## Ta at the Σ5 (210)[001] symmetric tilt grain boundary in fcc Cu, substituting on the most compressed Cu site, one solute atom per 0.86 nm²
r2SCAN results
remark: this method missed its lab check
segregation energy from a substitutional site in bulk Cu (negative if bound): -0.03 eV